Simulation summary

Task: estimate the r²SCAN result for a Se substitutional on As (site 1 of 3) in In4PAs3 (R3m) (1 in 12).
Answer: theoretical maximum bandgap in the neighbourhood of the Fermi energy 0.201 eV and theoretical HOMO-LUMO gap 0.000 eV

Q: What does r²SCAN give for a Hf substitutional on W in WMo2C3 (P-6m2) (1 in 4)?
A: The substitutional energy is 0.63 eV.

Q: What does PBE+D3(BJ) give for a two-dimensional crystal of MgBrI (P3m1) (2 layers) (remark: doubtful)?
A: The conduction band minimum below the vacuum level is 2.79 eV.

Q: What does PBEsol give for SnSi2O6 (C2)?
A: The average volume per atom is 14.2 Å3/atom.

Q: What does PBE give for Ni3In2Sb2 (C2/m)?
A: The a is 12.23 Å, the b lattice parameter is 4.116 Å, the c-axis lattice parameter is 5.420 Å, the crystallographic density Dx is 8.345 g/cm³, the average nearest-neighbor distance is 2.630 Å and the angle between the a and c axes of the conventional cell is 108.7 degrees.

Task: estimate the r²SCAN result for CaPd2Ge2 (I4/mmm).
Answer: DOS within ~0.4 eV of EF 0.497 states/eV per atom

Task: estimate the PBEsol+D3(BJ) result for rock-salt SrS.
Answer: orientationally averaged electronic relative permittivity εr,∞ 4.748, static refractive index n(0) averaged over directions 2.179 and linear birefringence (e-ray index minus o-ray index) 0.000
Measurements on it find an electronic permittivity of 4.36 (rock-salt) and a refractive index of 2.107 (B1, at 589 nm).

Q: What does LDA give for a neutral Mg-on-Sc antisite in B2 MgSc (Pm-3m) (32-atom cell)?
A: The DOS within ~0.4 eV of EF is 1.067 states/eV per atom.

Task: estimate the PBEsol result for Zn3CdS2Se2 (Pm) (remark: doubtful: it includes the strain energy of another functional's geometry).
Answer: mixing enthalpy with respect to R3m Zn2SSe and R3m Cd2SSe 30.68 meV per atom

Task: estimate the PET-OMat-S (machine-learned potential) result for MgSiN2 (R-3m).
Answer: average volume per atom 8.6 Å3/atom

Task: estimate the RPBE result for CsGaTe2 (C2/c).
Answer: theoretical maximum bandgap in the neighbourhood of the Fermi energy 1.542 eV and theoretical HOMO-LUMO gap 1.542 eV

Task: estimate the optB88-vdW result for Si2CO2 (I-4m2).
Answer: theoretical electronic band gap 2.72 eV